Simulation summary

Calculations on a Cl atom (bonded to Hf, and to Zn of the surface; one of 2 alike) of intact adsorbed HfCl4 on bare zinc-blende ZnS(110) (0.82 nm⁻² coverage) with r2SCAN on r2SCAN+rVV10 geometries yield a net Bader charge of the chlorine atom in the ground state of -0.62 e, a Bader charge of Cl with the core hole (hole charge included) of 0.04 e and an adsorbate's uptake of Bader electrons in response to core ionisation (overstates the charge transfer) of 0.22.
Calculations on manganese incorporated on the zirconium sublattice (MnZr) in monoclinic zirconium dioxide [P2<sub>1</sub>/c] (charge +1, spin 2, about C1 symmetry, nucleus: O with 1 Mn at 1.89 Å and 3 Zr at 2.19 to 2.32 Å, 1.89 Å from the atom with the most spin) with HSE06 yield a principal component of A(¹⁷O) with the smallest absolute value of -0.63 MHz, an intermediate-magnitude principal value of the ¹⁷O hyperfine tensor of -0.97 MHz, an oxygen-17 hyperfine interaction tensor eigenvalue farthest from zero of 9.02 MHz and a core-polarization contribution to the ¹⁷O isotropic hyperfine coupling constant of -1.21 MHz.
With LC-ωPBE-D3(BJ)/SMD//B3LYP-D4, we obtain for HF<sub>2</sub>⁻-mediated aqueous-phase cleavage of the Si-O bond at Si(OH)<sub>2</sub>-O in the ring Si(OH)<sub>2</sub>O(SiH<sub>2</sub>O)<sub>4</sub>, standing for SiO<sub>2</sub> (3 additional explicit water molecules, 1 M etchant, associative mechanism) (remark: this method missed its lab check; rough, as its top isn't a saddle) a Gibbs free energy barrier at 25 °C (largest rise from the reactants or any preceding minimum) of 45.7 kJ/mol and a log10 of the pseudo-first-order Eyring rate constant per bond in s⁻¹ at 25 °C and 1 mol/L etchant of 4.8.
Calculations on anatase TiO2 with 2 Al for Ti and 1 O vacancy in 32 formula units (lowest arrangement found, stress-free, space group C2/m) with PBEsol (remark: not checked against measurements) yield a calculated band gap of 2.24 eV.
With transition-state theory on rev-vdW-DF2 on r2SCAN+rVV10 geometries, we obtain for one Ne atom in amorphous-phase ZrSiO<sub>4</sub> (remark: not checked against measurements; a learned potential made the glass; uncertain by an order of magnitude or more; a real film may be far more permeable) a log10 P (P in mol m⁻¹ s⁻¹ Pa⁻¹, dilute gas, 25 °C, median of 5 cells) of -37.8, a log10 P (P in mol m⁻¹ s⁻¹ Pa⁻¹, dilute gas, 200 °C, median of 5 cells) of -28.9, a log10 P (P in mol m⁻¹ s⁻¹ Pa⁻¹, dilute gas, 400 °C, median of 5 cells) of -24.4 and a log10 P (P in mol m⁻¹ s⁻¹ Pa⁻¹, dilute gas, 900 °C, median of 5 cells) of -19.8.
Calculations on the ligand transfer F* + HBr → Br* + HF, which hands Br to a top Li atom (originally bonded to 5 F) on LiF (100) surface (periodic surface cell, 1.18 nm² in area) with transition-state theory on HSE06-D3(BJ)//r2SCAN+rVV10 (remark: r2SCAN+rVV10 missed its lab check on barriers; a lower path may exist; the saddle may be that of another motion) yield a log10 r (r in s⁻¹ per free site) from the gas phase at 1 Torr, 150 °C of -1.7, a log10 r (r in s⁻¹ per free site) from the gas phase at 1 Torr, 250 °C of -0.8, a log10 r (r in s⁻¹ per free site) from the gas phase at 1 Torr, 350 °C of -0.2, a log10 k<sub>ads</sub>→TS (s⁻¹) at 150 °C, adsorbed state as reactant of 4.0, a log10 k<sub>ads</sub>→TS (s⁻¹) at 250 °C, adsorbed state as reactant of 5.7 and a log10 k<sub>ads</sub>→TS (s⁻¹) at 350 °C, adsorbed state as reactant of 6.8.
Calculations on an H atom (of a hydroxyl; nearest O at 0.975 and 1.91 Å; its O has In at 2.09 Å (which has 6 O), Zn at 2.12 Å (4 O), In at 2.34 Å (5 O)) at interstitial H (charge -1; as a hydroxyl; nearest metals Zn at 2.4 Å, In at 2.4 Å, Zn at 2.4 Å, In at 2.5 Å and Zn at 2.9 Å) in amorphous In-Ga-Zn oxide (In:Ga:Zn = 5:1:6) with HSE06 on r2SCAN geometries (remark: such values missed their lab check, which had only other elements; a learned potential made the glass; the structure isn't a minimum in HSE06; it may ionize in a larger cell; metals trap two of the electrons, and in HSE06 such forms are almost never as stable as charge +1) yield a ²H quadrupole coupling constant C_Q of 0.268 MHz and an electric field gradient asymmetry parameter of 0.01.
With HSE06, we obtain for Mg on B's site in h-BN [P63/mmc] (at the measured lattice, charge +1, spin 1, about C3v symmetry, nucleus: B with 3 N at 1.44 to 1.45 Å, 2.78 Å from the atom with the most spin, mean of 3 alike) (remark: in a test radical the isotropic part was over 25% off the all-electron value) a boron-11 hyperfine tensor eigenvalue closest to zero of -0.29 MHz, a principal ¹¹B hyperfine coupling constant with the second-largest absolute value of -1.36 MHz, a principal ¹¹B hyperfine coupling constant with the largest absolute value of -1.61 MHz and a core spin-polarisation contribution to the ¹¹B Fermi contact term of -0.01 MHz.